First-principles data

PBE0-D3(BJ)/SMD//B3LYP-D4 predicts that the aqueous cleavage of the Mo-N bond of MoO2(OH)-NHMoO2OH (a cluster model of the oxidised surface of a nitride of Mo) by OH⁻ (3 further explicit waters, etchant at 1 mol/L, hydrolysis) (remark: this method missed its lab check; the metal has fewer neighbors than in many solids, so may react far more easily than its film; the metal may hold too few waters; ωB97M-V's barriers on metals are below measured ones; forms with a further bridge, which can be much lower, were left out) has a ΔG‡ at 25 °C (maximum rise in G from the reactants or any prior minimum) of 5.2 kJ/mol and a log₁₀(k$_{TST}$/s⁻¹) per bond (25 °C, [etchant] = 1 M) of 11.9.
r²SCAN gives an O atom (bonded to 1 In, 1 Ga and 1 Zn; to 2 In and 1 Zn without the defect; 3.59 Å from the defect) at an O vacancy holding one H (charge -1; as H on metal; the missing O was bonded to 3 In and 1 Zn; nearest metals Zn at 2.1 Å, In at 2.3 Å, In at 2.5 Å, In at 2.5 Å and In at 2.8 Å) in reduced-density amorphous InGaZnO$_4$ (ρ = 5.53 g cm⁻³) (remark: such values missed their lab check; a learned potential made the glass; it may ionize in a larger cell; metals trap two of the electrons, and in HSE06 such forms are almost never as stable as charge +1) a ¹⁷O NMR quadrupolar coupling parameter C_Q of 3.46 MHz and a quadrupolar asymmetry parameter η$_Q$ of 0.71.
r2SCAN with half a core hole gives an O atom (neighbours Ga at 1.88 Å (which has 4 O), Zn at 1.99 Å (4 O), Zn at 2.00 Å (4 O), Zn at 2.08 Å (5 O)) in a-Ga-Zn-O (cation ratio Ga:Zn = 1:5) (quenched, defect-free, sample ID 5, 1 eV broadening applied, energy calibrant: measured ZnO peak) (remark: such values missed their lab check; a learned potential made the glass) an oxygen K-edge XAS onset (0.25 Mb cross-section threshold) of 532.69 eV, a centre of gravity of the oxygen K-edge X-ray absorption spectrum over 528–548 eV of 539.10 eV, a position of the 1st of 3 absorption peaks at the O K edge of 535.5 eV, an O K-edge NEXAFS peak energy (2nd peak out of 3) of 537.7 eV and an energy of the 3rd of 3 absorption maxima at the oxygen K edge of 543.6 eV.
HSE06 ΔSCF on r2SCAN+rVV10 geometries gives an N atom (bonded to 2 C and Mo, and to Si of the surface) of intact adsorbed Mo(NtBu)2(NMe2)2 on amorphous SiO$_2$ surface at a coverage of 4.1 F atoms per nm² (coverage 0.69 × 10¹⁴ cm⁻²) (remark: not checked against measurements; one small patch, and a learned potential made the glass; the surface is metastable, as it has a lower form) a core-level N 1s binding-energy shift relative to N bonded to 2 C and Mo in gaseous Mo(NtBu)2(NMe2)2 of 1.93 eV.
r²SCAN gives diffusion of interstitial Pd in RhSi (space group Pnma, no. 62) (lattice parameters b < a < c) a Q$_B$(Pd, TS) from Bader charge analysis of -0.76 e, a local magnetic moment on Pd in the transition state of 0 Bohr magnetons, a saddle-point relaxation volume of 19.6 Å3, a d$_{min}$(Pd-Si) at the TS of 2.24 Å and a d$_{min}$(Pd-Rh) at the TS of 2.53 Å.
r²SCAN predicts that Be on Si's site at the 30° Shockley partial in Si (space group Fd-3m) (Burgers vector 1/6⟨112⟩, line along ⟨110⟩, glide plane (111), core structure: glide set, with its core atoms paired along the line, one defect per 15.4 Å of line) (remark: this method missed its lab check) has a binding energy to the dislocation (positive = attractive) for a mid-gap Fermi level, charge state -1 at the core and -2 in the bulk of 0.44 eV, a dislocation binding energy of the defect with charge 0, positive if attractive of 0.74 eV, a dislocation binding energy of the defect with charge -1, positive if attractive of 0.54 eV and a dislocation binding energy of the defect with charge -2, positive if attractive of 0.20 eV.
r²SCAN predicts that an Al atom (bonded to 4 O at 1.79 to 2.08 Å; 1.9 Å from the defect's centre; 2.9 Å into the amorphous Al2O3 from the electrode's outer plane) at an O vacancy (3.7 Å into the amorphous Al2O3 from the electrode's outer plane) in a stack of amorphous Al$_2$O$_3$ film with Mo(110) top and bottom electrodes and 6.2 × 10¹⁴ cm⁻² of extra oxygen (remark: one small model of the interface; the stack has a lower, rebuilt form) has a ground-state net Bader charge on the aluminum atom of 2.36 e and an electron gain Δn at the core-hole site (bands within ~1 eV of E$_F$) of 0.14.
rev-vdW-DF2 on r2SCAN+rVV10 geometries predicts that one Re atom on free-standing monolayer 1H-WS2 with O in place of one S of the upper face (remark: not checked against measurements; assumes that the spin changes freely; a lower state that displaces an atom of the sheet isn't counted) has an E$_b$ for penetration through the sheet, from the most stable site of 3.59 eV.